Q: What does binary-encounter-Bethe (BEB) theory on G0W0 levels//ωB97X-D3(BJ) give for gaseous MoI (name: molybdenum monoiodide) (remark: not checked against measurements)?
A: The total electron-impact ionization cross section at 50 eV is 13.1 Å², the total electron-impact ionization cross section at 70 eV is 12.9 Å², the total electron-impact ionization cross section at 100 eV is 11.9 Å², the total electron-impact ionization cross section at 200 eV is 8.78 Å², the total electron-impact ionization cross section at 500 eV is 4.92 Å² and the total electron-impact ionization cross section at 1000 eV is 2.92 Å².

Task: estimate the binary-encounter-Bethe (BEB) theory on G0W0 levels//ωB97X-D3(BJ) result for gaseous WMe (name: methyltungsten) (remark: not checked against measurements).
Answer: total electron-impact ionization cross section at 50 eV 11.2 Å², total electron-impact ionization cross section at 70 eV 11.2 Å², total electron-impact ionization cross section at 100 eV 10.5 Å², total electron-impact ionization cross section at 200 eV 7.95 Å², total electron-impact ionization cross section at 500 eV 4.53 Å² and total electron-impact ionization cross section at 1000 eV 2.71 Å²

Task: estimate the binary-encounter-Bethe (BEB) theory on G0W0 levels//ωB97X-D3(BJ) result for gaseous SiMe2(NiPr2) (name: (diisopropylamido)dimethylsilicon) (remark: not checked against measurements).
Answer: total electron-impact ionization cross section at 50 eV 29.3 Å², total electron-impact ionization cross section at 70 eV 30.6 Å², total electron-impact ionization cross section at 100 eV 29.4 Å², total electron-impact ionization cross section at 200 eV 22.9 Å², total electron-impact ionization cross section at 500 eV 13.2 Å² and total electron-impact ionization cross section at 1000 eV 7.95 Å²

Task: estimate the binary-encounter-Bethe (BEB) theory on G0W0 levels//ωB97X-D3(BJ) result for gaseous Rh(PH3) (name: (phosphine)rhodium) (remark: not checked against measurements).
Answer: total electron-impact ionization cross section at 50 eV 13.7 Å², total electron-impact ionization cross section at 70 eV 13.9 Å², total electron-impact ionization cross section at 100 eV 13.2 Å², total electron-impact ionization cross section at 200 eV 10.3 Å², total electron-impact ionization cross section at 500 eV 5.96 Å² and total electron-impact ionization cross section at 1000 eV 3.60 Å²

Q: What does binary-encounter-Bethe (BEB) theory on G0W0 levels//ωB97X-D3(BJ) give for gaseous SnMe3(NC4H8) (name: trimethyl(pyrrolidino)tin) (remark: not checked against measurements)?
A: The total electron-impact ionization cross section at 50 eV is 26.8 Å², the total electron-impact ionization cross section at 70 eV is 28.0 Å², the total electron-impact ionization cross section at 100 eV is 26.8 Å², the total electron-impact ionization cross section at 200 eV is 20.8 Å², the total electron-impact ionization cross section at 500 eV is 12.0 Å² and the total electron-impact ionization cross section at 1000 eV is 7.20 Å².

Q: What does binary-encounter-Bethe (BEB) theory on G0W0 levels//ωB97X-D3(BJ) give for gaseous Pt(CO)3(NMe3) (name: tricarbonyl(trimethylamine)platinum) (remark: not checked against measurements)?
A: The total electron-impact ionization cross section at 50 eV is 25.7 Å², the total electron-impact ionization cross section at 70 eV is 27.7 Å², the total electron-impact ionization cross section at 100 eV is 27.4 Å², the total electron-impact ionization cross section at 200 eV is 22.4 Å², the total electron-impact ionization cross section at 500 eV is 13.5 Å² and the total electron-impact ionization cross section at 1000 eV is 8.30 Å².

Task: estimate the binary-encounter-Bethe (BEB) theory on G0W0 levels//ωB97X-D3(BJ) result for gaseous RhCp(py) (name: (cyclopentadienyl)(pyridine)rhodium) (remark: not checked against measurements).
Answer: total electron-impact ionization cross section at 50 eV 31.7 Å², total electron-impact ionization cross section at 70 eV 33.3 Å², total electron-impact ionization cross section at 100 eV 32.4 Å², total electron-impact ionization cross section at 200 eV 25.7 Å², total electron-impact ionization cross section at 500 eV 15.1 Å² and total electron-impact ionization cross section at 1000 eV 9.19 Å²

Task: estimate the binary-encounter-Bethe (BEB) theory on G0W0 levels//ωB97X-D3(BJ) result for gaseous RuCpMe(CO) (name: carbonyl(cyclopentadienyl)(methyl)ruthenium) (remark: not checked against measurements).
Answer: total electron-impact ionization cross section at 50 eV 24.1 Å², total electron-impact ionization cross section at 70 eV 25.4 Å², total electron-impact ionization cross section at 100 eV 24.7 Å², total electron-impact ionization cross section at 200 eV 19.7 Å², total electron-impact ionization cross section at 500 eV 11.7 Å² and total electron-impact ionization cross section at 1000 eV 7.10 Å²

Q: What does binary-encounter-Bethe (BEB) theory on G0W0 levels//ωB97X-D3(BJ) give for gaseous Ag(MeCp) (name: (methylcyclopentadienyl)silver) (remark: not checked against measurements)?
A: The total electron-impact ionization cross section at 50 eV is 21.6 Å², the total electron-impact ionization cross section at 70 eV is 22.6 Å², the total electron-impact ionization cross section at 100 eV is 21.8 Å², the total electron-impact ionization cross section at 200 eV is 17.4 Å², the total electron-impact ionization cross section at 500 eV is 10.3 Å² and the total electron-impact ionization cross section at 1000 eV is 6.27 Å².

Q: What does binary-encounter-Bethe (BEB) theory on G0W0 levels//ωB97X-D3(BJ) give for gaseous Te(NH2)(NEtMe) (name: amido(ethylmethylamido)tellurium) (remark: not checked against measurements)?
A: The total electron-impact ionization cross section at 50 eV is 19.3 Å², the total electron-impact ionization cross section at 70 eV is 19.9 Å², the total electron-impact ionization cross section at 100 eV is 19.0 Å², the total electron-impact ionization cross section at 200 eV is 14.7 Å², the total electron-impact ionization cross section at 500 eV is 8.45 Å² and the total electron-impact ionization cross section at 1000 eV is 5.08 Å².

Task: estimate the binary-encounter-Bethe (BEB) theory on G0W0 levels//ωB97X-D3(BJ) result for gaseous W(CO)(NH3) (name: ammine(carbonyl)tungsten) (remark: not checked against measurements).
Answer: total electron-impact ionization cross section at 50 eV 15.3 Å², total electron-impact ionization cross section at 70 eV 15.4 Å², total electron-impact ionization cross section at 100 eV 14.5 Å², total electron-impact ionization cross section at 200 eV 11.2 Å², total electron-impact ionization cross section at 500 eV 6.51 Å² and total electron-impact ionization cross section at 1000 eV 3.93 Å²

Q: What does binary-encounter-Bethe (BEB) theory on G0W0 levels//ωB97X-D3(BJ) give for gaseous ZrCp (name: (cyclopentadienyl)zirconium) (remark: not checked against measurements; a ground state's spin is unsure)?
A: The total electron-impact ionization cross section at 50 eV is 20.2 Å², the total electron-impact ionization cross section at 70 eV is 20.3 Å², the total electron-impact ionization cross section at 100 eV is 19.0 Å², the total electron-impact ionization cross section at 200 eV is 14.4 Å², the total electron-impact ionization cross section at 500 eV is 8.24 Å² and the total electron-impact ionization cross section at 1000 eV is 4.94 Å².

Q: What does binary-encounter-Bethe (BEB) theory on G0W0 levels//ωB97X-D3(BJ) give for gaseous Ru(CO)3(OH2) (name: aquatricarbonylruthenium) (remark: not checked against measurements)?
A: The total electron-impact ionization cross section at 50 eV is 17.2 Å², the total electron-impact ionization cross section at 70 eV is 18.7 Å², the total electron-impact ionization cross section at 100 eV is 18.7 Å², the total electron-impact ionization cross section at 200 eV is 15.6 Å², the total electron-impact ionization cross section at 500 eV is 9.58 Å² and the total electron-impact ionization cross section at 1000 eV is 5.92 Å².

Q: What does binary-encounter-Bethe (BEB) theory on G0W0 levels//ωB97X-D3(BJ) give for gaseous AlH(OH2) (name: aquahydridoaluminium) (remark: not checked against measurements; a structure keeps a stray imaginary mode)?
A: The total electron-impact ionization cross section at 50 eV is 7.68 Å², the total electron-impact ionization cross section at 70 eV is 7.45 Å², the total electron-impact ionization cross section at 100 eV is 6.80 Å², the total electron-impact ionization cross section at 200 eV is 5.01 Å², the total electron-impact ionization cross section at 500 eV is 2.81 Å² and the total electron-impact ionization cross section at 1000 eV is 1.68 Å².

Q: What does binary-encounter-Bethe (BEB) theory on G0W0 levels//ωB97X-D3(BJ) give for gaseous Co(CO)2(NO)(CNMe) (name: dicarbonyl(methyl isocyanide)(nitrosyl)cobalt) (remark: not checked against measurements; spin-contaminated)?
A: The total electron-impact ionization cross section at 50 eV is 17.7 Å², the total electron-impact ionization cross section at 70 eV is 19.7 Å², the total electron-impact ionization cross section at 100 eV is 20.1 Å², the total electron-impact ionization cross section at 200 eV is 17.5 Å², the total electron-impact ionization cross section at 500 eV is 11.2 Å² and the total electron-impact ionization cross section at 1000 eV is 7.04 Å².

Task: estimate the binary-encounter-Bethe (BEB) theory on G0W0 levels//ωB97X-D3(BJ) result for gaseous LaCp2 (name: bis(cyclopentadienyl)lanthanum) (remark: not checked against measurements).
Answer: total electron-impact ionization cross section at 50 eV 32.4 Å², total electron-impact ionization cross section at 70 eV 33.0 Å², total electron-impact ionization cross section at 100 eV 31.3 Å², total electron-impact ionization cross section at 200 eV 24.0 Å², total electron-impact ionization cross section at 500 eV 13.7 Å² and total electron-impact ionization cross section at 1000 eV 8.23 Å²

Q: What does binary-encounter-Bethe (BEB) theory on G0W0 levels//ωB97X-D3(BJ) give for gaseous GeMe3(NEt2) (name: (diethylamino)trimethylgermane) (remark: not checked against measurements)?
A: The total electron-impact ionization cross section at 50 eV is 26.9 Å², the total electron-impact ionization cross section at 70 eV is 28.1 Å², the total electron-impact ionization cross section at 100 eV is 27.0 Å², the total electron-impact ionization cross section at 200 eV is 21.0 Å², the total electron-impact ionization cross section at 500 eV is 12.1 Å² and the total electron-impact ionization cross section at 1000 eV is 7.31 Å².

Task: estimate the binary-encounter-Bethe (BEB) theory on G0W0 levels//ωB97X-D3(BJ) result for gaseous PhNHMe (name: N-methylaniline) (remark: not checked against measurements).
Answer: total electron-impact ionization cross section at 50 eV 19.0 Å², total electron-impact ionization cross section at 70 eV 20.0 Å², total electron-impact ionization cross section at 100 eV 19.3 Å², total electron-impact ionization cross section at 200 eV 15.2 Å², total electron-impact ionization cross section at 500 eV 8.88 Å² and total electron-impact ionization cross section at 1000 eV 5.37 Å²

Task: estimate the binary-encounter-Bethe (BEB) theory on G0W0 levels//ωB97X-D3(BJ) result for gaseous TiF2 (name: titanium difluoride) (remark: not checked against measurements).
Answer: total electron-impact ionization cross section at 50 eV 5.37 Å², total electron-impact ionization cross section at 70 eV 6.07 Å², total electron-impact ionization cross section at 100 eV 6.34 Å², total electron-impact ionization cross section at 200 eV 5.66 Å², total electron-impact ionization cross section at 500 eV 3.68 Å² and total electron-impact ionization cross section at 1000 eV 2.33 Å²

Task: estimate the binary-encounter-Bethe (BEB) theory on Hartree-Fock orbitals with an ωB97M-V threshold result for gaseous Co(NH2)(iPr-amd) (name: amido(N,N'-diisopropylacetamidinato)cobalt) (remark: not checked against measurements; its ionization threshold is unsure).
Answer: total electron-impact ionization cross section at 50 eV 26.7 Å², total electron-impact ionization cross section at 70 eV 28.9 Å², total electron-impact ionization cross section at 100 eV 28.8 Å², total electron-impact ionization cross section at 200 eV 23.7 Å², total electron-impact ionization cross section at 500 eV 14.4 Å² and total electron-impact ionization cross section at 1000 eV 8.85 Å²

Q: What does binary-encounter-Bethe (BEB) theory on G0W0 levels//ωB97X-D3(BJ) give for gaseous W(CO)3(PH3) (name: tricarbonyl(phosphine)tungsten) (remark: not checked against measurements)?
A: The total electron-impact ionization cross section at 50 eV is 20.4 Å², the total electron-impact ionization cross section at 70 eV is 21.5 Å², the total electron-impact ionization cross section at 100 eV is 21.0 Å², the total electron-impact ionization cross section at 200 eV is 16.8 Å², the total electron-impact ionization cross section at 500 eV is 10.0 Å² and the total electron-impact ionization cross section at 1000 eV is 6.10 Å².

Task: estimate the binary-encounter-Bethe (BEB) theory on G0W0 levels//ωB97X-D3(BJ) result for gaseous TiF(NH2) (name: amidofluorotitanium) (remark: not checked against measurements).
Answer: total electron-impact ionization cross section at 50 eV 7.67 Å², total electron-impact ionization cross section at 70 eV 8.29 Å², total electron-impact ionization cross section at 100 eV 8.31 Å², total electron-impact ionization cross section at 200 eV 6.99 Å², total electron-impact ionization cross section at 500 eV 4.33 Å² and total electron-impact ionization cross section at 1000 eV 2.69 Å²

Task: estimate the binary-encounter-Bethe (BEB) theory on Hartree-Fock orbitals with an ωB97M-V threshold result for gaseous LaEt3 (name: triethyllanthanum) (remark: not checked against measurements).
Answer: total electron-impact ionization cross section at 50 eV 23.1 Å², total electron-impact ionization cross section at 70 eV 24.0 Å², total electron-impact ionization cross section at 100 eV 22.9 Å², total electron-impact ionization cross section at 200 eV 17.7 Å², total electron-impact ionization cross section at 500 eV 10.2 Å² and total electron-impact ionization cross section at 1000 eV 6.12 Å²

Task: estimate the binary-encounter-Bethe (BEB) theory on G0W0 levels//ωB97X-D3(BJ) result for gaseous Ru(CO)3(py) (name: tricarbonyl(pyridine)ruthenium) (remark: not checked against measurements).
Answer: total electron-impact ionization cross section at 50 eV 27.4 Å², total electron-impact ionization cross section at 70 eV 29.4 Å², total electron-impact ionization cross section at 100 eV 29.1 Å², total electron-impact ionization cross section at 200 eV 23.8 Å², total electron-impact ionization cross section at 500 eV 14.4 Å² and total electron-impact ionization cross section at 1000 eV 8.80 Å²